Computed values

CsRbLi₄AsP [Pmm2] by MVS => calculated VBM–CBM gap 1.54 eV
SnY₃C [Pm3̄m] by r²SCAN-L => calculated VBM–CBM gap 0.00 eV
SrN₃Br [P2₁/m] by BEEF-vdW => calculated VBM–CBM gap 4.13 eV
GeSi₇ [P3m1] by r²SCANh => calculated VBM–CBM gap 1.04 eV
BeB2C2 [Pnnm] by HSE06 hybrid DFT => calculated VBM–CBM gap 2.22 eV
WNi2 [Immm], on the lattice of WPt2 by HSE06 hybrid DFT => calculated VBM–CBM gap 0.00 eV
CsTlTiF₆ [P312] by B3PW91 => calculated VBM–CBM gap 5.59 eV
Y₄Te₃S₄ [C2/m], shear strain of +2.4% between the [100] and [010] directions by HSE06 hybrid DFT => calculated VBM–CBM gap 2.16 eV
Rb₂AuCl [Cmcm], under uniaxial strain of +1.2% in the [010] direction by HSE06 hybrid DFT => calculated VBM–CBM gap 0.74 eV
Ga₇NP₆ [R3m] by PBE0-1/3 => calculated VBM–CBM gap 1.51 eV
Mn₈CN [Fm3̄m] by TPSS => calculated VBM–CBM gap 0.00 eV
SrIrZn [Imma] by DFT (PBEsol) => calculated VBM–CBM gap 0.00 eV
MgAl₂O₄ spinel [Fd3̄m], -2.4% (111) biaxial strain, out-of-plane dimension fixed by SCAN0 => calculated VBM–CBM gap 8.85 eV
γ-Si3N4 [Fd-3m] by HSE06 hybrid DFT => calculated VBM–CBM gap 4.79 eV; vs experiment: band gap = 4.8 eV (c (cubic))
Ca₂CdTe₂S [Immm] by DD-r²SCANH => calculated VBM–CBM gap 1.91 eV
PbZn₃Hg₂S₅Se [Cm] by r²SCAN-L => calculated VBM–CBM gap 0.89 eV
CdHg₄SeTe₄ [R3m], +1.5% equibiaxial strain in (112̄0) by vdW-DF-cx => calculated VBM–CBM gap 0.00 eV
Y2Si [Cmcm] by HSE03+SOC => calculated VBM–CBM gap 0.00 eV
GeSe₂ [Pa3̄] by TASK (remark: doubtful: so small a gap may close between the k-points) => calculated VBM–CBM gap 0.06 eV; vs experiment: GeSe2 (amorphous): optical gap = 2.2 eV (optical absorption)
ZrSi₂C₃ [Pmm2] by HSE03 => calculated VBM–CBM gap 0.66 eV
In₅P₄Sb [Imm2], -3.6% (100) biaxial strain, out-of-plane dimension fixed by HSE06 hybrid DFT => calculated VBM–CBM gap 1.18 eV
MnPtO₄ [P1̄] by HSE06 hybrid DFT => calculated VBM–CBM gap 2.14 eV
Ga₂STe₂ [I4₁md], in the In₂STe₂ lattice by DFT (PBEsol) => calculated VBM–CBM gap 0.59 eV
GaIn3PAs3 [Cm] by r²SCANh => calculated VBM–CBM gap 0.74 eV
KMg4Sb3 [R-3m], +2% biaxial strain in the (0001) plane by GW (G₀W₀@r²SCAN) => calculated VBM–CBM gap 1.51 eV
InAlSe3 [C2/m], at 6 GPa by vdW-DF-cx (remark: doubtful: the gap is so narrow that the bands may be crossed or inverted) => calculated VBM–CBM gap 0.06 eV
ZnBiAsSe [R3m] by DD-PBE0 => calculated VBM–CBM gap 0.53 eV
TaWS₂Se₂ [P3m1] by HLE17 => calculated VBM–CBM gap 0.00 eV
chalcopyrite ZnSnP₂, +2.4% (100) biaxial strain, out-of-plane dimension fixed by DFT-LDA => calculated VBM–CBM gap 0.37 eV; vs experiment: unstrained ZnSnP2 (chalcopyrite, I-42d): band gap = 1.45 eV
Mg₂LaZn₄ [I4/mmm] by vdW-DF3-opt2 => calculated VBM–CBM gap 0.00 eV
YAu₃B₂ [P6/mmm], in the YIr₃B₂ lattice by HSE06 hybrid DFT => calculated VBM–CBM gap 0.00 eV
Sr₂CdO₃ [I4/mmm], at 4 GPa by LDA (VWN) => calculated VBM–CBM gap 1.60 eV